DFT results

According to DFT (r2SCAN), the (11-20) surface of Co2Al (#164) has a work function of 4.90 eV.
When NbB (Cmcm) is measured, the work function is 3.58 eV (extrapolated to 0 K from linear high-temperature dependence). At the DFT (r2SCAN) level, the (111) surface of CrB-type niobium monoboride shows a work function of 4.17 eV.
At the DFT (r2SCAN) level, the (100) surface of Pd6Au5Ge (Immm) shows a work function of 5.07 eV.
According to DFT (r2SCAN), the (0001) surface of YFe2Al (#166) has a work function of 3.10 eV.
At the DFT (r2SCAN) level, the (112) surface of ordered Mn3Ge0.5Si0.5 (#123) shows a work function of 4.48 eV.
According to DFT (r2SCAN), the (112) surface of HfCo2B2 (#139) (NM calculation) has a work function of 4.69 eV.
At the DFT (r2SCAN) level, the (10-13) surface of Li4MgGe (#191) shows a work function of 2.87 eV.
At the DFT (r2SCAN) level, the (012) surface of Fe6GeB2 (#12) shows a work function of 4.69 eV.
According to DFT (r2SCAN), the (310) surface of Ti8AlC4 (#87) has a work function of 3.73 eV.
According to DFT (r2SCAN), the (0001) surface of CaZnSn (#194) has a work function of 1.96 eV.
At the DFT (r2SCAN) level, the (001) surface of VMn2B4 (#71) shows a work function of 3.48 eV.
According to DFT (PBEsol), the (110) surface of Fe13Ge2 (#2) has a work function of 4.22 eV.
According to DFT (r2SCAN), the (10-10) surface of Pt2In3 (#164) has a work function of 4.31 eV.
According to DFT (r2SCAN), the (12-32) surface of Mg2Rh3Si (R-3m) has a work function of 4.28 eV.
According to DFT (r2SCAN), the (203) surface of Ti2ZnAl (P4/mmm) has a work function of 4.23 eV.
At the DFT (r2SCAN) level, the (111) surface of CrB-type scandium monosilicide shows a work function of 4.10 eV.
At the DFT (r2SCAN) level, the (11-20) surface of HfZr5N6 (#193) shows a work function of 3.11 eV.
According to DFT (r2SCAN), the (114) surface of Ti2NbAl5 (#139) has a work function of 4.45 eV.
At the DFT (r2SCAN) level, the (130) surface of Hf3SiC (Cmcm) shows a work function of 4.07 eV.
At the DFT (r2SCAN) level, the (112) surface of Ta4NbRe3 (Pmmm) shows a work function of 4.69 eV.
At the DFT (r2SCAN) level, the (0001) surface of Fe2Ir3 (#166) shows a work function of 5.32 eV.
According to DFT (r2SCAN), the (10-12) surface of phi-Mn3Al10 has a work function of 4.18 eV.
At the DFT (r2SCAN) level, the (10-10) surface of Mg2Ga (#190) shows a work function of 3.90 eV.
According to DFT (r2SCAN), the (20-21) surface of hexagonal iron germanide (#191) has a work function of 4.52 eV.